Simulation summary

Q: What does r2SCAN give for CsNp(AsO4)2 in P-3?
A: The As–O nearest-neighbor distance is 1.63 angstrom, the Np–O nearest-neighbor distance is 2.14 angstrom and the Cs–O nearest-neighbor distance is 3.25 angstrom.

Q: What does r2SCAN give for ZnNi<sub>5</sub>Ti<sub>6</sub> in C2/m?
A: The Ti–Ni nearest-neighbor distance is 2.49 angstrom and the Ti–Zn nearest-neighbor distance is 2.67 angstrom.

Q: What does r2SCAN give for YRuSn in Pnma?
A: The Ru–Sn nearest-neighbor distance is 2.69 angstrom and the Y–Ru nearest-neighbor distance is 2.91 angstrom.

Q: What does r2SCAN give for CaGdAlO4 in I4mm?
A: The Al–O nearest-neighbor distance is 1.83 angstrom, the Ca–O nearest-neighbor distance is 2.26 angstrom and the Gd–O nearest-neighbor distance is 2.26 angstrom.

Task: estimate the r2SCAN+rVV10 result for WTa<sub>2</sub>S<sub>6</sub> in C2/m.
Answer: Ta–S nearest-neighbor distance 2.37 angstrom and W–S nearest-neighbor distance 2.46 angstrom

Q: What does r2SCAN give for Al<sub>3</sub>Cu<sub>2</sub>RhHf<sub>3</sub> in P-62m?
A: The Cu–Al nearest-neighbor distance is 2.49 angstrom, the Rh–Al nearest-neighbor distance is 2.58 angstrom and the Hf–Rh nearest-neighbor distance is 2.73 angstrom.

Task: estimate the r2SCAN+rVV10 result for ThHo<sub>3</sub>Rb<sub>3</sub>Te<sub>8</sub> in R-3m.
Answer: Ho–Te nearest-neighbor distance 3.07 angstrom, Th–Te nearest-neighbor distance 3.15 angstrom and Rb–Te nearest-neighbor distance 3.62 angstrom

Task: estimate the r2SCAN result for hexagonal ReB<sub>2</sub>.
Answer: nearest-neighbour B–B distance 1.82 angstrom and Re–B nearest-neighbor distance 2.22 angstrom

Task: estimate the r2SCAN+rVV10 result for UOBr in R-3m.
Answer: U–O nearest-neighbor distance 2.32 angstrom and U–Br nearest-neighbor distance 3.04 angstrom

Task: estimate the r2SCAN result for BiFr<sub>3</sub>F<sub>8</sub> in P6<sub>3</sub>mc.
Answer: Bi–F nearest-neighbor distance 2.06 angstrom and Fr–F nearest-neighbor distance 3.06 angstrom

Task: estimate the r2SCAN result for Mg4ReN5 in I4.
Answer: Re–N nearest-neighbor distance 1.80 angstrom and Mg–N nearest-neighbor distance 2.09 angstrom

Task: estimate the r2SCAN result for Ta4Sn in C2/m.
Answer: nearest-neighbour Ta–Ta distance 2.76 angstrom and Ta–Sn nearest-neighbor distance 2.92 angstrom

Task: estimate the r2SCAN+rVV10 result for Ba<sub>8</sub>As<sub>5</sub>Cl in I-4.
Answer: Ba–As nearest-neighbor distance 3.22 angstrom and Ba–Cl nearest-neighbor distance 3.36 angstrom

Task: estimate the r2SCAN+U result for MoSrF<sub>5</sub> in C2/c.
Answer: Mo–F nearest-neighbor distance 2.03 angstrom and Sr–F nearest-neighbor distance 2.46 angstrom

Q: What does r2SCAN+rVV10 give for K2TiI2Cl4 in I4/mmm, #139?
A: The Ti–Cl nearest-neighbor distance is 2.32 angstrom, the Ti–I nearest-neighbor distance is 2.79 angstrom and the K–I nearest-neighbor distance is 3.58 angstrom.

Q: What does r2SCAN give for Pt<sub>8</sub>NiLaCa<sub>2</sub> in R-3m?
A: The Ni–Pt nearest-neighbor distance is 2.57 angstrom, the nearest-neighbour Pt–Pt distance is 2.70 angstrom, the Ca–Pt nearest-neighbor distance is 3.05 angstrom and the La–Pt nearest-neighbor distance is 3.12 angstrom.

Q: What does r2SCAN give for CeCm<sub>4</sub>O<sub>10</sub> in I4/mmm?
A: The d<sub>NN</sub>(Cm–O) is 2.34 angstrom and the Ce–O nearest-neighbor distance is 2.35 angstrom.

Task: estimate the r2SCAN+rVV10 result for Au<sub>2</sub>SeBr<sub>6</sub> in C2/c.
Answer: Se–Br nearest-neighbor distance 2.39 angstrom and Au–Br nearest-neighbor distance 2.44 angstrom

Q: What does r2SCAN give for CaCoCH in P4/nmm?
A: The Co–C nearest-neighbor distance is 1.94 angstrom and the Ca–H nearest-neighbor distance is 2.19 angstrom.

Task: estimate the r2SCAN result for RuMgLa<sub>2</sub>Ba in P4/mmm.
Answer: La–Ru nearest-neighbor distance 2.73 angstrom, Mg–Ru nearest-neighbor distance 2.83 angstrom and Ba–Mg nearest-neighbor distance 3.86 angstrom

Task: estimate the r2SCAN result for GaIr<sub>4</sub>Sc<sub>3</sub> in R-3m.
Answer: Sc–Ir nearest-neighbor distance 2.67 angstrom and Ir–Ga nearest-neighbor distance 2.72 angstrom

Q: What does r2SCAN give for TiCaLi<sub>2</sub>O<sub>4</sub> in I-42m?
A: The Ti–O nearest-neighbor distance is 1.82 angstrom, the Li–O nearest-neighbor distance is 1.97 angstrom and the Ca–O nearest-neighbor distance is 2.36 angstrom.

Q: What does r2SCAN give for In<sub>2</sub>Pd<sub>7</sub>Sr<sub>3</sub> in R-3m?
A: The Pd–In nearest-neighbor distance is 2.70 angstrom, the nearest-neighbour Pd–Pd distance is 2.76 angstrom, the Sr–Pd nearest-neighbor distance is 3.25 angstrom and the Sr–In nearest-neighbor distance is 3.32 angstrom.

Task: estimate the r2SCAN result for GaVNb in Imma.
Answer: nearest-neighbour V–V distance 2.45 angstrom, V–Ga nearest-neighbor distance 2.55 angstrom and Nb–Ga nearest-neighbor distance 2.92 angstrom